Simulation summary

* cubic Au3In in Pm-3m, #221: N12-SX (remark: doubtful) near-Fermi-level density of states (DOS, window half-width ≈ 0.4 eV) 0.286 states/eV per atom
* tetragonal Ru3IrCu2Al6 in P4mm, #99, neutral vacancy on the ruthenium sublattice (V_Ru) (site 1 of 3), supercell of 48 atoms: r2SCAN near-Fermi-level density of states (DOS, window half-width ≈ 0.4 eV) 0.368 states/eV per atom